| formula | symmetry | method | remark | net moment [μB per atom] |
|---|---|---|---|---|
| BaCu11 | #141 | r²SCAN | - | 0.00 |
| HMo5Te8Ti | #144 | r²SCAN | - | 0.00 |
| F35N2OP7 | #156 | r2SCAN+rVV10 | - | 0.00 |
| HfTi4N4 | I4/m | r²SCAN | - | 0.00 |
| Tm13Te20 | P2/m | r²SCAN | 4f moments left out | 0.00 |
| Ag3Y | #139 | r²SCAN | - | 0.00 |
| ludwigite AlBCu2O5 | - | HSE | - | 0.00 |
| Cu2MnNSr2 | #65 | r²SCAN | - | 0.00 |